DFT results

* PdBr3 [C2/m]: r2SCAN+D3(BJ) density of states within about 0.2 eV of the Fermi level 0.915 states/eV per atom
* Ti5Se8 [C2/m], neutral B interstitial, 26-atom cell: DFT-HSE06 density of states within about 0.4 eV of the Fermi level 0.371 states/eV per atom
* orthorhombic MgSiN2 [Pna21], Re substituting for Mg, 12.5% Re: r2SCAN0 calculated gap between filled and empty levels 2.863 eV, net spin moment of the cell 1 μB
* LaH<sub>2</sub>F [P6<sub>3</sub>mc, #186]: DFT-r2SCAN energy of mixing from LaF3 and LaH3 in the P63/mmc structure 30.73 meV/atom
* InSeF [C2/m, #12], two-dimensional crystal, 2-layer-thick film: PBEsol+D3(BJ) calculated smallest direct gap 1.590 eV
* Cr<sub>8</sub>V [I4/mmm, #139]: DFT (LDA) calculated band gap 0.00 eV
* Pt<sub>5</sub>Rh<sub>2</sub> [C2/m, #12]: DFT-r2SCAN lattice constant a 8.727 Å, lattice constant b 3.903 Å, lattice constant c 6.184 Å, density 18.82 g/cm³, mean distance to the nearest neighbour 2.731 Å, β of the conventional cell 98.32 °
* Bi<sub>6</sub>TeO<sub>12</sub> [R-3, #148], substitutional zirconium on the bismuth site, 1-in-12 replacement: DFT-HSE06 substitution energy -5.46 eV
* ordered PbSe<sub>0.75</sub>Te<sub>0.25</sub> [P2<sub>1</sub>/m, #11]: DFT-HSE06 energy of formation -0.57 eV per atom
* Sr2Ga3Al [P-6m2], neutral Al interstitial, 24-atom cell, from the pure elements: PBEsol+D3 (remark: doubtful: it includes the strain energy of another functional's geometry) defect formation energy 0.68 eV
* LaTaO4 [Cmc21], Pd substituting for Ta, 12.5% Pd: DFT-HSE06 (remark: doubtful: the cells may be in different spin or electronic states, so their differences needn't come from the stated change) calculated widest gap near the Fermi level 2.048 eV, calculated gap between filled and empty levels 2.048 eV, largest spin moment on one atom 0.731 μB
* Bi6O8ICl [I4/mmm]: MACE-MPA-0 (machine-learned potential) energy of formation -1.37 eV per atom
* Mo<sub>3</sub>Mg<sub>2</sub>O<sub>8</sub> [P6<sub>3</sub>mc, #186], substitutional tungsten on the molybdenum site, 1-in-6 replacement: DFT-PBEsol (remark: doubtful: this method may have relaxed the cell to another structure than the given one) density of states within about 0.4 eV of the Fermi level 0.080 states/eV per atom
* La3PSe2 [P-3m1], neutral Se vacancy, 24-atom cell: DFT-HSE06 density of states within about 0.4 eV of the Fermi level 0.423 states/eV per atom
* Ga<sub>3</sub>InTe<sub>2</sub>S<sub>2</sub> [Pm, #6]: DFT-r2SCAN (remark: doubtful) hole mass (harmonic mean over directions) 0.349 m_e
* Ga<sub>2</sub>InSc<sub>2</sub>N<sub>5</sub>(010) [C2/m, #12], t<sub>film</sub> = 9.0 Å: DFT-PBEsol ionization potential 4.38 eV
* In<sub>2</sub>Ba<sub>3</sub>Ge<sub>2</sub>(010) [Immm, #71], t<sub>film</sub> = 10.1 Å: DFT-HSE06 work function 2.70 eV
* PtSn2 [P21/c], (010) surface, 13.1 Å film: DFT-PBEsol calculated band gap 0.00 eV
* CuAl2-type In<sub>2</sub>Ag, substitutional ruthenium on the indium site, 1-in-16 replacement: DFT-r2SCAN lattice constant a 6.841 Å, lattice constant c 5.698 Å, change in volume per atom -0.953 %
* Cu<sub>2</sub>CaP<sub>2</sub> [I4/mmm, #139]: DFT (LDA) density of states within about 0.4 eV of the Fermi level 0.301 states/eV per atom
* Nb<sub>2</sub>Cu<sub>3</sub>O<sub>8</sub> [P-1, #2], substitutional fluorine on the oxygen site (site 4 of 4), 1-in-16 replacement: TM (remark: not the ground state; doubtful: the moment doesn't fit the electron count, so bands are partly filled on this k-mesh) net spin moment of the cell 4.471 μB, largest spin moment on one atom 0.617 μB
* NbTi3O8 [Immm], neutral Ti vacancy (site 2 of 2), 36-atom cell: DFT-PBEsol density of states within about 0.4 eV of the Fermi level 0.270 states/eV per atom
* ordered CdS<sub>0.8</sub>Se<sub>0.2</sub> [R-3m, #166]: DFT-PBEsol volume 20.2 Å³ per atom
* GaAl<sub>3</sub>Mn<sub>4</sub>Ge<sub>4</sub> [I4mm, #107]: DFT-PBEsol energy of mixing from MnGaGe and MnAlGe in the P4/nmm structure -0.108 meV/atom, Poisson's ratio (Hill average) 0.290, longitudinal speed of sound in a polycrystal 5.975 km/s, transverse speed of sound in a polycrystal 3.249 km/s, elastic Debye temperature 443.7 K
* V3W3Mo2 [Immm]: DFT-PBEsol elastic Debye temperature 391.1 K
* AgRbO<sub>2</sub> [Pmmm, #47], substitutional nitrogen on the oxygen site, 1-in-16 replacement: DFT-HSE06 calculated widest gap near the Fermi level 2.422 eV, calculated gap between filled and empty levels 2.422 eV, net spin moment of the cell 1 μB, largest spin moment on one atom 0.863 μB
* RhLiRb<sub>2</sub>H<sub>6</sub>(11-20) [P-3m1, #164], t<sub>film</sub> = 8.9 Å: TM (remark: doubtful: it includes the strain energy of another functional's geometry) surface energy 0.39 J/m²
* Nb<sub>5</sub>Te<sub>4</sub>(110) [I4/m, #87], t<sub>film</sub> = 21.8 Å: PET-MAD-S 1.6 (machine-learned potential) surface energy 0.41 J/m²
* Ga<sub>3</sub>S<sub>4</sub> [I4<sub>1</sub>/amd, #141], neutral hydrogen in an interstitial position, in the sulfur-rich limit, using a cell of 28 atoms: DFT-HSE06 (remark: doubtful: it includes the strain energy of another functional's geometry) defect formation energy 0.48 eV
* MgNaRb<sub>2</sub>F<sub>6</sub> [I4/mmm, #139], substitutional cesium on the rubidium site, 1-in-6 replacement: MACE-MPA-0 (machine-learned potential) substitution energy 0.00 eV
* Sn<sub>3</sub>Ba<sub>8</sub>GeP<sub>8</sub> [P1, #1]: DFT-HSE06 (remark: doubtful: it includes the strain energy of another functional's geometry) energy of mixing from Ba2GeP2 and Ba2SnP2 in the P21/c structure 4.352 meV/atom
* Au<sub>4</sub>YLa [P4/mmm, #123]: DFT-r2SCAN density of states within about 0.2 eV of the Fermi level 0.447 states/eV per atom